Q: What does PBEsol+D3(BJ) give for KCd$_{2}$InSe$_{4}$ (I-42m, #121) ((001) in-plane biaxial strain of +2%)?
A: The theoretical electronic band gap is 0.4 eV.

Task: estimate the DFT (PBEsol) result for Mg$_{3}$Sn$_{2}$Se$_{5}$ (R-3m, #166) (in the unit cell of Mg$_{3}$Zn$_{2}$Se$_{5}$).
Answer: theoretical electronic band gap 0.0 eV

Task: estimate the DFT (PBEsol) result for Sr$_{2}$MnZnO$_{2}$Se$_{2}$ (Cm, #8) (in the unit cell of Sr$_{2}$MnZnO$_{2}$S$_{2}$).
Answer: theoretical electronic band gap 1.1 eV

Q: What does HISS give for Cs$_{2}$PbF$_{6}$ (P-3m1, #164)?
A: The theoretical electronic band gap is 7.1 eV.

Task: estimate the DFT (r2SCAN) result for TiMoC (R-3m) (on the lattice of TiNbC).
Answer: theoretical electronic band gap 0.0 eV

Q: What does DD-r2SCANH give for Y$_{2}$CN$_{2}$O$_{2}$ (P6$_{3}$/mmc, #194) (+1.5% uniaxial deformation along [0001])?
A: The theoretical electronic band gap is 6.2 eV.

Q: What does hybrid DFT (HSE06) give for ordered Mg$_{0.5}$Hg$_{0.5}$Te$_{0.75}$Se$_{0.25}$ (Cm, #8)?
A: The theoretical electronic band gap is 1.3 eV.

Q: What does DFT (LDA) give for MgCdTe2 (P-4m2) (+2.4% biaxial strain in the (001) plane)?
A: The theoretical electronic band gap is 1.1 eV.

Q: What does HISS give for TiPd$_{7}$ (Fm-3m, #225) (+3% (001) biaxial strain, out-of-plane dimension fixed)?
A: The theoretical electronic band gap is 0.0 eV.

Q: What does DD-RSH-CAM give for Mg2ZnO3 (Immm)?
A: The theoretical electronic band gap is 6.4 eV.

Task: estimate the hybrid DFT (HSE06) result for CoCrF$_{6}$ (R-3, #148) (in the unit cell of CoWF$_{6}$) (remark: doubtful).
Answer: theoretical electronic band gap 1.8 eV

Task: estimate the HISS result for LiFeF$_{4}$ (I-4, #82).
Answer: theoretical electronic band gap 7.2 eV

Q: What does DD-PBE0 give for MgAcGeBr (R-3m) (at 1.5 GPa)?
A: The theoretical electronic band gap is 1.4 eV.

Q: What does DFT (PBEsol) give for BaO$_{4}$ (C2/c, #15)?
A: The theoretical electronic band gap is 0.0 eV.

Task: estimate the HISS result for OsTlOCl4 (C2/m) (+1% biaxial strain in the (100) plane).
Answer: theoretical electronic band gap 0.0 eV

Q: What does hybrid DFT (HSE06) give for NiY$_{2}$GeO$_{6}$ (R-3, #148)?
A: The theoretical electronic band gap is 4.9 eV.

Q: What does r2SCAN0 give for CaRuO4 (I41/a) (-1% biaxial strain in the (001) plane)?
A: The theoretical electronic band gap is 3.2 eV.

Task: estimate the vdW-DF2 result for Sr$_{3}$Fe$_{2}$PbO$_{9}$ (P-3m1, #164).
Answer: theoretical electronic band gap 0.0 eV

Task: estimate the DFT (PBEsol) result for CaTlSbCl$_{6}$ (P312, #149).
Answer: theoretical electronic band gap 3.0 eV

Task: estimate the M11-L result for NaGeP (P6$_{3}$mc, #186).
Answer: theoretical electronic band gap 0.9 eV

Q: What does HLE17 give for Cs2MoF5 (P4/mmm) (+1.5% biaxial strain in the (001) plane) (remark: not the ground state)?
A: The theoretical electronic band gap is 2.1 eV.

Task: estimate the HISS result for MgVPd$_{2}$ (P4/mmm, #123).
Answer: theoretical electronic band gap 0.0 eV

Task: estimate the hybrid DFT (HSE06) result for Ba2AuAs (Fm-3m) (on the lattice of Ba2AuSb).
Answer: theoretical electronic band gap 1.0 eV

Q: What does DD-RSH-CAM give for AgAlC$_{4}$N$_{4}$ (P-43m, #215)?
A: The theoretical electronic band gap is 8.9 eV.